First-principles data

crystal & space group & system & functional & remark & result \\
\hline
WMo$_{2}$O$_{8}$ & P$\bar{3}$m1 & sheet, 2 layers & LDA & - & D(E) averaged from about 0.2 eV below to about 0.2 eV above E$_{F}$ 0.246 states/eV per atom \\
tetragonal Sr$_{2}$CoOsO$_{6}$ (1 0 0) & - & 5.5 Å film & PBEsol & doubtful & D(E) averaged from about 0.2 eV below to about 0.2 eV above E$_{F}$ 0.399 states/eV per atom; spin polarization near the Fermi level -74.23 %; largest local magnetic moment (spin contribution) 2.212 μ_B \\
tantalum diselenide & R$\bar{3}$m & sheet, 4 layers & vdW-DF2 & - & D(E) averaged from about 0.2 eV below to about 0.2 eV above E$_{F}$ 0.698 states/eV per atom \\
Mn$_{2}$FeCo & R3m & - & r2SCAN & - & D(E) averaged from about 0.2 eV below to about 0.2 eV above E$_{F}$ 0.545 states/eV per atom; mean Fermi velocity ⟨v$_{F}$⟩ 4.095 10⁵ m/s; spin polarization near the Fermi level -43.41 %; largest local magnetic moment (spin contribution) 3.724 μ_B \\
FePt$_{2}$ (11$\bar{2}$0) & P6$_{3}$/mmc & 8.6 Å film & LDA & - & D(E) averaged from about 0.2 eV below to about 0.2 eV above E$_{F}$ 1.008 states/eV per atom; largest local magnetic moment (spin contribution) 3.225 μ_B \\
PdAg & P-6m2 & (11-20) surface, 4.2 Å film & HSE06 & - & D(E) averaged from about 0.2 eV below to about 0.2 eV above E$_{F}$ 0.437 states/eV per atom \\
V$_{3}$W (1 1 0) & Fm$\bar{3}$m & 4.3 Å film & PBEsol & - & D(E) averaged from about 0.2 eV below to about 0.2 eV above E$_{F}$ 1.556 states/eV per atom \\
MgHfBi (1 0 0) & P4/nmm & 4.3 Å film & r2SCAN & - & D(E) averaged from about 0.2 eV below to about 0.2 eV above E$_{F}$ 1.203 states/eV per atom \\
Sc$_{2}$PdZn$_{6}$ (1 1 0) & C2/m & 9.5 Å film & r2SCAN & - & D(E) averaged from about 0.2 eV below to about 0.2 eV above E$_{F}$ 0.524 states/eV per atom \\
La2Sc & R32 & (10-10) surface, 5.3 Å film & r2SCAN+SOC & - & D(E) averaged from about 0.2 eV below to about 0.2 eV above E$_{F}$ 1.463 states/eV per atom \\
Nb$_{4}$V$_{2}$C$_{3}$ & - & (10-10) film, about 9 Å thick ({11-20} on the underlying hexagonal axes) & HSE06 & - & D(E) averaged from about 0.2 eV below to about 0.2 eV above E$_{F}$ 0.382 states/eV per atom \\
MgScZr$_{2}$ & Pmm2 & - & HISS & - & D(E) averaged from about 0.2 eV below to about 0.2 eV above E$_{F}$ 0.545 states/eV per atom; mean Fermi velocity ⟨v$_{F}$⟩ 3.427 10⁵ m/s \\
Ta & Im-3m & - & r2SCAN+SOC & - & D(E) averaged from about 0.2 eV below to about 0.2 eV above E$_{F}$ 1.311 states/eV per atom; mean Fermi velocity ⟨v$_{F}$⟩ 5.917 10⁵ m/s \\
Pt$_{2}$Cu (0 0 1) & I4/mmm & 5.6 Å film & SCAN+rVV10 & - & D(E) averaged from about 0.2 eV below to about 0.2 eV above E$_{F}$ 1.768 states/eV per atom \\
GaAl$_{3}$N$_{3}$Sb & P3m1 & - & HISS+SOC & - & D(E) averaged from about 0.2 eV below to about 0.2 eV above E$_{F}$ 0.086 states/eV per atom \\
PdAuBi$_{6}$ & R$\bar{3}$ & - & HSE06 & - & D(E) averaged from about 0.2 eV below to about 0.2 eV above E$_{F}$ 0.463 states/eV per atom \\
AgInBi & F$\bar{4}$3m & - & r2SCAN & doubtful & D(E) averaged from about 0.2 eV below to about 0.2 eV above E$_{F}$ 0.574 states/eV per atom; mean Fermi velocity ⟨v$_{F}$⟩ 8.423 10⁵ m/s \\
Ir$_{5}$Pt (1 0 1) & P4/mmm & 10.6 Å film & HISS & - & D(E) averaged from about 0.2 eV below to about 0.2 eV above E$_{F}$ 0.705 states/eV per atom \\
HfPtSi$_{2}$ (0 1 0) & Pmn2$_{1}$ & 17.1 Å film & r2SCAN & doubtful & D(E) averaged from about 0.2 eV below to about 0.2 eV above E$_{F}$ 0.326 states/eV per atom \\
La2PAs & P4/mmm & (110) surface, 9.1 Å film & PBEsol & - & D(E) averaged from about 0.2 eV below to about 0.2 eV above E$_{F}$ 0.051 states/eV per atom \\
In$_{5}$Sn (10$\bar{1}$0) & R32 & 8.2 Å film & LDA & doubtful & D(E) averaged from about 0.2 eV below to about 0.2 eV above E$_{F}$ 0.483 states/eV per atom \\
C54 TiGe2 & Fddd & (001) surface, 8.7 Å film & LDA & - & D(E) averaged from about 0.2 eV below to about 0.2 eV above E$_{F}$ 0.942 states/eV per atom \\
Ag2V3S6Se & P-62m & (10-10) surface, 14.1 Å film & PBEsol & - & D(E) averaged from about 0.2 eV below to about 0.2 eV above E$_{F}$ 0.297 states/eV per atom \\
Y$_{6}$P$_{5}$As (0 1 0) & C2/m & 17.9 Å film & HSEsol & - & D(E) averaged from about 0.2 eV below to about 0.2 eV above E$_{F}$ 0.097 states/eV per atom \\